DFT results

Compound, Space group, System, Functional, Remark, Substitutional energy [eV]
NbTe4, C2/c, "Co substituting for Nb, 1 in 6", hybrid DFT (HSE06), doubtful: it includes the strain energy of another functional's geometry, 2.04
Sn₂VTa₅, "P-4m2, tetragonal", "Mo_V defect, substituted fraction x = 1/4", SevenNet-0 (machine-learned potential), -, -0.35
Sc2Ni4GaGe3, P-4m2, "Sn substituting for Ga, 1 in 4", r²SCAN+rVV10, -, 0.90
YLaK₂O₄, "P2/m, monoclinic", "Sr_K defect (site 2 of 2), substituted fraction x = 1/8", r²SCAN+SOC, -, 0.04
VHf₂N₃, "P-3m1, trigonal", "W_V defect, substituted fraction x = 1/4", MS-PBEl, doubtful: it includes the strain energy of another functional's geometry, 2.36
TaPd7, C2/m, "Li substituting for Pd (next to 8 Pd and 4 Ta), 1 in 28", DFT (PBEsol), doubtful, 0.41
PtTe, "R-3m, rhombohedral", "Sn_Pt defect, substituted fraction x = 1/14", vdW-DF2, doubtful: it includes the strain energy of another functional's geometry, 0.64
ordered Sn₀.₁₂₅Ge₀.₆₂₅Si₀.₂₅, "Amm2, orthorhombic", "As_Si defect, substituted fraction x = 1/8", optB88-vdW, doubtful: it includes the strain energy of another functional's geometry, 0.10
Ca₂SrTe₃, "P-3m1, trigonal", "Se_Te defect (next to 3 Ca and 3 Sr), substituted fraction x = 1/12", SevenNet-0 (machine-learned potential), -, -0.55
fct PtCo, -, "Sc_Pt defect, substituted fraction x = 1/16", DFT (r2SCAN), doubtful: it includes the strain energy of another functional's geometry, -0.65
PbCdSn2Te4, P2/m, "Sb substituting for Pb, 1 in 4", LAK, doubtful: it includes the strain energy of another functional's geometry, 1.21
Sn₄Ge₂S₃Te₃, "Pm, monoclinic", "Sb_Te defect (next to 6 Sn), substituted fraction x = 1/6", DFT-LDA, doubtful: it includes the strain energy of another functional's geometry, 0.50
PdCuZn2, P4/mmm, "In substituting for Pd, 1 in 8", BEEF-vdW, doubtful, 1.72
MoNb₂Ta₅C₈, "C2/m, monoclinic", "Ti_Ta defect (site 1 of 4), substituted fraction x = 1/10", DFT-LDA, doubtful: it includes the strain energy of another functional's geometry, -0.89
ZrTiSe4, P2/m, "Al substituting for Zr, 1 in 4", rVV10, -, 2.37
AlTi₂C MAX phase, "P6₃/mmc, hexagonal", "Ca_Ti defect, substituted fraction x = 1/16", hybrid DFT (HSE06), -, 3.83
Rh₄TiLa₂Si₃, "C222, orthorhombic", "Pb_Si defect (4-fold site), substituted fraction x = 1/9", PET-MAD-S 1.6 (machine-learned potential), -, 1.65
Pt₂HfS₂Se₄, "P3m1, trigonal", "Cl_S defect (next to 3 Hf), substituted fraction x = 1/8", r²SCAN+D3(BJ), -, 0.19
CaTi2O4, Cmcm, "Ni substituting for Ti, 1 in 12", DFT (r2SCAN), -, 3.29
AlPd₉Zr₂, "P4/mmm, tetragonal", "Ta_Zr defect, substituted fraction x = 1/4", DFT (PBEsol), -, 1.18
InLa₃Mg₂, "C2/m, monoclinic", "Hg_In defect, substituted fraction x = 1/4", vdW-DF3-opt1, doubtful: it includes the strain energy of another functional's geometry, 0.03
Cu₄RhSc, "F-43m, cubic", "Lu_Sc defect, substituted fraction x = 1/4", hybrid DFT (HSE06), -, -0.03
ordered Mg₂Si₀.₂₅Ge₀.₇₅, "Pm-3m, cubic", "Sb_Ge defect, substituted fraction x = 1/6", BEEF-vdW, -, 0.24
TaMo₂VS₈, "Pmm2, orthorhombic", "W_Mo defect (site 2 of 2), substituted fraction x = 1/4", rVV10, -, 0.20